{"compound": "trigonal Rb2HfAs2S6", "space_group": "P-3, trigonal", "method": "r²SCAN+rVV10", "formation energy per atom [eV atom⁻¹]": -1.08}
{"compound": "orthorhombic Ba4Ag3In", "space_group": "Pmm2, orthorhombic", "method": "r2SCAN", "formation energy per atom [eV atom⁻¹]": -0.32}
{"compound": "orthorhombic La3BC3", "space_group": "Cmcm, orthorhombic", "method": "r2SCAN", "formation energy per atom [eV atom⁻¹]": -0.36}
{"compound": "monoclinic TbHoSi2O7", "space_group": "C2, monoclinic", "method": "r2SCAN", "formation energy per atom [eV atom⁻¹]": -3.52}
{"compound": "rhombohedral V3Cr3Ga2", "space_group": "R32, rhombohedral", "method": "r2SCAN", "formation energy per atom [eV atom⁻¹]": -0.14}
{"compound": "Sm3CoGaS7", "space_group": "P63", "method": "r2SCAN", "formation energy per atom [eV atom⁻¹]": -1.76}
{"compound": "Fr2TlYI6", "space_group": "Fm-3m", "method": "r²SCAN+rVV10", "formation energy per atom [eV atom⁻¹]": -1.49}
{"compound": "tetragonal TiTa2Sn", "space_group": "P4/mmm, tetragonal", "method": "r2SCAN", "formation energy per atom [eV atom⁻¹]": -0.14}